## clean (2 × 1) Si(001) surface, band of the twist of SiH2 bonded to Cl and Si (one mode per cell) at the reacting site after the step SiH3Cl(g) → SiH2Cl* + H* (at the two atoms of one dimer (bare Si and bare Si)), 2.4 nm² cell
DFT-PBEsol results
remark: the product may have lower forms
harmonic frequency ω: 642 cm⁻¹

## alpha-Al2O3 [R-3c, #167], complex of the hydrogen interstitial and the hydrogen interstitial (H(i)–H(i)), charge 0, Ci symmetry, local vibrational mode: the 3rd highest of 5, a hindered rotation of H2, far from harmonic
PBEsol at r²SCAN's lattice results
harmonic frequency ω: 1255 cm⁻¹

## bare AlN(10-10), band of the symmetric N-C stretch of CH3 bonded to N (mixed with the rock of CH3 bonded to N; one mode per cell) at the reacting site after the step SiMe3(NMe2) → SiMe3* + NMe2*, 0.9 nm² cell
DFT-PBEsol results
remark: the product may have lower forms
harmonic frequency ω: 969 cm⁻¹

## diamond(111) with 1 ML of H (one on each surface C atom), band of the C-H stretch of CH bonded to three C (5 modes per cell) at the reacting site before the step C-H* + MoO2Cl2 → C-MoO2Cl* + HCl, 0.9 nm² cell
r²SCAN+rVV10 results
intensity-weighted band center in the harmonic approximation: 2930 cm⁻¹
fundamental frequency in the Morse oscillator model: 2794 cm⁻¹
harmonic wavenumber after deuteration (H → D): 2154 cm⁻¹

## α-cristobalite SiO2(101) with 4.9 single silanols per nm², loss peak (mostly the O-H stretch of OH bonded to Hf and Si) in the infrared difference spectrum (after less before, reacting groups only, field normal to the surface, 20 cm-1 line width) of the step Hf-O-H* + SiH3(NiPr2) → Hf-O-SiH3* + HNiPr2 (earlier: HfCl4 binds at O-H and loses Cl as HCl, then H2O replaces the grafted group's Cl with OH, releasing HCl (three times)), 1.6 nm² cell
r²SCAN+rVV10 results
remark: such values missed their lab check in r2SCAN+rVV10; the product may have lower forms
harmonic frequency ω: 3686 cm⁻¹

## β-Si3N4(0001) with 6.0 Si-H and 6.0 NH per nm², band of the bend of NH bonded to two Si (mixed with the antisymmetric Si-N stretch of NH bonded to two Si; 9 modes per cell), 1.5 nm² cell
rev-vdW-DF2 results
remark: such values missed their lab check in r2SCAN+rVV10
intensity-weighted band center in the harmonic approximation: 1128 cm⁻¹

## cubic Y2O3, complex of the hydrogen interstitial and aluminum substituting for yttrium (H(i)–Al(Y)), charge +1, C1 symmetry, local vibrational mode: the highest of 6, mainly a stretch of O-H
DFT-r2SCAN results
remark: the structure may be metastable in r2SCAN; rough, as the stretch pulls hard on its neighbours
harmonic frequency ω: 3291 cm⁻¹
ω_harm (defect H → D): 2401 cm⁻¹
harmonic vibrational frequency with ¹⁸O substituted for ¹⁶O at an O site 0.98 Å from the defect H atom: 3279 cm⁻¹

## pristine Mo(110) slab, gain peak (mostly the antisymmetric deformation of CH3 bonded to C) in the infrared difference spectrum (after less before, reacting groups only, field normal to the surface, 20 cm-1 line width) of the step EtSH → SEt* + H* (EtSH dissociates at a bond to H), 1.1 nm² cell
r²SCAN+rVV10 results
remark: such values missed their lab check in r2SCAN+rVV10; the product may have lower forms
harmonic frequency ω: 1478 cm⁻¹